DFT results

| crystal | system | method | remark | Hf 4f7/2 binding energy shift relative to the substrate peak [eV] |
|---|---|---|---|---|
| hydroxylated (-111) face of monoclinic-phase HfO2 bearing 2.3 terminal and 2.3 bridging OH groups per square nanometer | surface Hf atom (bonded to 6 O, and to Cl of the adsorbate; 1.9 Å below the adsorbate-free surface's top heavy atom; one of 2 alike) beside reacted PCl3 (split into Cl2P (on Hf and O) and Cl (on Hf)), adsorption density 0.76 nm⁻² | HSE06 ΔSCF on r2SCAN+rVV10 geometries | its lab check passed, but had no case like this; other products may be lower; less sure for a transition metal in a compound | 0.03 |